amorphous SiO2 with 4.1 OH per nm², band of the antisymmetric Si-O stretch of O bonded to C and Si (mixed with the O-C stretch of CH3 bonded to O; one mode per cell) at the reacting site after the step O-H* + SiPh(OMe)3 → O-SiPh(OMe)2* + MeOH, 1.5 nm² cell
functional: rev-vdW-DF2
remark: not checked against measurements; one small patch, and a learned potential made the glass; the product may have lower forms
integrated IR absorption intensity per cell, polarised along the surface normal: 28 km/mol